First-principles data

Formula	Symmetry	Case	Method	Remark	Result
4H-silicon carbide	-	(F(C)–C(Si)) defect complex, hexagonal Si site plus cubic (k) C site, M(q = +1) = 0 μ_B, M(q = 0) = 1 μ_B	HISS	may be a broken-symmetry spin state; such values missed their lab check	relaxation energy in charge state +1, from the equilibrium geometry of charge state 0 0.89 eV; relaxation energy in charge state 0, from the equilibrium geometry of charge state +1 0.84 eV
anatase titania	-	Zn(Ti) defect, total magnetic moment 1 μB for q = +1 and 0 μB for q = 0	DD-r²SCAN	the same atoms are lower as another defect; from an extrapolated curve; such values missed their lab check	relaxation energy in charge state +1, from the equilibrium geometry of charge state 0 1.32 eV; S (q = +1, from the q = 0 geometry) 31
polar orthorhombic hafnia	Pca2₁	Oᵢ defect, total magnetic moment 1 μB for q = -1 and 0 μB for q = -2	DD-r²SCAN	one charge is never the lowest (negative U); such values missed their lab check	relaxation energy in charge state -1, from the equilibrium geometry of charge state -2 1.52 eV; S (q = -1, from the q = -2 geometry) 46; ħω_eff, charge state q = -1, along the -1/-2 configuration coordinate 29 meV; relaxation energy in charge state -2, from the equilibrium geometry of charge state -1 1.90 eV; S (q = -2, from the q = -1 geometry) 52; ħω_eff, charge state q = -2, along the -1/-2 configuration coordinate 33 meV
aluminum nitride (AlN)	-	(Va(N)–Ge(Al)) defect complex, total magnetization (μB): 0 for q = 0, 1 for q = -1, metastable minimum for q = 0	HSE06 hybrid DFT	one charge is never the lowest (negative U); such values missed their lab check	relaxation energy in charge state 0, from the equilibrium geometry of charge state -1 0.78 eV; S (q = 0, from the q = -1 geometry) 15; ħω_eff, charge state q = 0, along the 0/-1 configuration coordinate 45 meV; relaxation energy in charge state -1, from the equilibrium geometry of charge state 0 0.77 eV; S (q = -1, from the q = 0 geometry) 14; ħω_eff, charge state q = -1, along the 0/-1 configuration coordinate 47 meV
silicon (Si)	-	(Siᵢ–As(Si)) defect complex, total magnetization (μB): 1 for q = +2, 0 for q = +1, metastable minimum for q = +1	DD-r²SCAN	one charge is never the lowest (negative U); it has rearranged away from the named sites; the pair isn't bound at some charges; such values missed their lab check	relaxation energy in charge state +2, from the equilibrium geometry of charge state +1 0.28 eV; S (q = +2, from the q = +1 geometry) 14; ħω_eff, charge state q = +2, along the +2/+1 configuration coordinate 20 meV; relaxation energy in charge state +1, from the equilibrium geometry of charge state +2 0.20 eV; S (q = +1, from the q = +2 geometry) 13; ħω_eff, charge state q = +1, along the +2/+1 configuration coordinate 15 meV
alpha-Al2O3	R-3c	Mo on Al's site, net spin 2 μB at charge -1 and 1 μB at charge -2	DD-r²SCAN	such values missed their lab check	relaxation energy in charge state -1, from the equilibrium geometry of charge state -2 1.27 eV; S (q = -1, from the q = -2 geometry) 19; ħω_eff, charge state q = -1, along the -1/-2 configuration coordinate 57 meV; relaxation energy in charge state -2, from the equilibrium geometry of charge state -1 1.18 eV; S (q = -2, from the q = -1 geometry) 18; ħω_eff, charge state q = -2, along the -1/-2 configuration coordinate 55 meV
cubic carbon (C)	Fd3̄m	N(C) defect, total magnetic moment 0 μB for q = +1 and 1 μB for q = 0	HISS	such values missed their lab check	relaxation energy in charge state +1, from the equilibrium geometry of charge state 0 1.52 eV; S (q = +1, from the q = 0 geometry) 15; ħω_eff, charge state q = +1, along the +1/0 configuration coordinate 104 meV; relaxation energy in charge state 0, from the equilibrium geometry of charge state +1 1.74 eV; S (q = 0, from the q = +1 geometry) 20; ħω_eff, charge state q = 0, along the +1/0 configuration coordinate 88 meV